## double perovskite barium indium tantalate, Ba-site Sc, substituted fraction x = 1/8
DD-PBE0 results
calculated widest band gap in the vicinity of the Fermi level: 4.445 eV
calculated electronic gap between occupied and empty levels: 1.614 eV
total magnetization of the cell: 1 μB
maximum local spin moment: 0.433 μB

## GaPSe₄ (No. 112)
HSE06+D3(BJ) results
calculated widest band gap in the vicinity of the Fermi level: 2.367 eV
calculated electronic gap between occupied and empty levels: 2.367 eV

## CsNa₂P (No. 59), Cs-site Sr, substituted fraction x = 1/8
hybrid DFT (HSE06) results
calculated widest band gap in the vicinity of the Fermi level: 0.682 eV
calculated electronic gap between occupied and empty levels: 0.000 eV

## cadmium silicon phosphide chalcopyrite
DD-r²SCANH results
calculated widest band gap in the vicinity of the Fermi level: 2.086 eV
calculated electronic gap between occupied and empty levels: 2.086 eV
experimental value: band gap 2.2 eV